- ZrHSeI [R3m]: r2SCAN+rVV10 shifted to the HSE06 gap static refractive index n(0) 2.87, electronic part of the relative permittivity (εel) 8.21, index of refraction at 589 nm 3.18, birefringence Δn at long wavelengths 0.158, birefringence Δn at 589 nm 0.241, direct absorption onset at α = 1 μm⁻¹ 2.63 eV